Calculated properties

Formula  System  Functional  Remark  Result
P21/c monoclinic phase of HfO2 with Al dopants at 6.25% of cation sites and charge-neutralizing O vacancies at 1.56% of sites  in-plane lattice fixed to the polar phase's (111) plane at +2% biaxial strain, most stable orientation of this phase, one Hf30Al2O63 special quasirandom structure  r²SCAN+rVV10  -  crystal volume per cation-sublattice site 32.87 Å³; half the trace of the in-plane stress tensor (tensile positive) -2.8 GPa
tetragonal ZrO2:Al,Ta (P42/nmc, 6.25% Al and 6.25% Ta relative to all cations)  no applied stress, one SQS realization with cell contents Zr28Al2Ta2O64  r²SCAN+rVV10  -  crystal volume per cation-sublattice site 33.52 Å³
wurtzite AlN co-doped with 12.5% Mg and 12.5% Hf on the cation sublattice, with the dopants filling adjacent basal planes one after another  Al36Mg6Hf6N48 supercell, cell shape and volume relaxed to zero stress  r²SCAN+rVV10  -  crystal volume per cation-sublattice site 22.38 Å³; unit-cell c/a ratio 1.613; mean internal coordinate u 0.3799
polar orthorhombic (Pca21) ZrO2  clamped to the polar phase's (111) plane at -1% biaxial strain, in its own lowest orientation  r²SCAN+rVV10  -  crystal volume per cation-sublattice site 33.51 Å³; half the trace of the in-plane stress tensor (tensile positive) -3.9 GPa
silicon-doped wurtzite Al0.75Sc0.25N (6.25% of the cation sites) with 2.08% compensating cation vacancies  (0001) film, +2% epitaxial strain, one Al32Sc12Si3N48 SQS supercell  r²SCAN+rVV10  -  crystal volume per cation-sublattice site 22.72 Å³; unit-cell c/a ratio 1.491; mean internal coordinate u 0.4022; half the trace of the in-plane stress tensor (tensile positive) 6.4 GPa
Pca2₁ Hf0.5Zr0.5O2 with 6.25% La on cation sites, compensated by vacancies on 1.56% of O sites  uniform switching through the tetragonal structure, (001) film, ε_biax = -3%, one quasirandom Hf15Zr15La2O63 cell  r²SCAN+rVV10  the tetragonal structure is distorted  average volume per cation in the transition-state structure 32.90 Å³; calculated energy band gap (at the transition state) 4.27 eV
polar orthorhombic (Pca21) HfO2  (111) film at +2% biaxial strain, uniform polarization reversal with the polar and spacer layers swapping roles  r²SCAN+rVV10  -  average volume per cation in the transition-state structure 35.27 Å³; calculated energy band gap (at the transition state) 5.53 eV
Pca2₁ Hf0.5Zr0.5O2 with 3.12% Zn on cation sites, compensated by vacancies on 1.56% of O sites  no applied stress, one SQS realization with cell contents Zr16Hf15ZnO63  r²SCAN+rVV10  -  crystal volume per cation-sublattice site 33.52 Å³; d_polar, anion average, referenced to fluorite sites 0.271 angstrom
wurtzite GaN containing 33.3 at.% gadolinium relative to total cations  (0001) film, -3% epitaxial strain, one Ga32Gd16N48 SQS supercell  r²SCAN+rVV10  -  crystal volume per cation-sublattice site 26.06 Å³; unit-cell c/a ratio 1.671; mean internal coordinate u 0.3738; half the trace of the in-plane stress tensor (tensile positive) -6.8 GPa
polar orthorhombic (Pca21) HfO2 with Sr on 3.12% of the cation sites and compensating vacancies on 1.56% of the O sites  (001) film at -3% biaxial strain, one quasi-random Hf31SrO63 cell  r²SCAN+rVV10  -  crystal volume per cation-sublattice site 32.04 Å³; d_polar, anion average, referenced to fluorite sites 0.304 angstrom; half the trace of the in-plane stress tensor (tensile positive) -15.3 GPa
wurtzite-type AlN with beryllium substituted on 25% and silicon on 25% of the cation sites  no applied stress, one SQS realization with cell contents Al24Be12Si12N48  r²SCAN+rVV10  -  crystal volume per cation-sublattice site 18.81 Å³; unit-cell c/a ratio 1.609; mean internal coordinate u 0.3791
Pca2₁ Hf0.5Zr0.5O2 with 3.12% Ca on cation sites, compensated by vacancies on 1.56% of O sites  (111) film, 0% epitaxial strain, one Zr16Hf15CaO63 SQS supercell  r²SCAN+rVV10  -  crystal volume per cation-sublattice site 33.69 Å³; d_polar, anion average, referenced to fluorite sites 0.275 angstrom; half the trace of the in-plane stress tensor (tensile positive) 0.2 GPa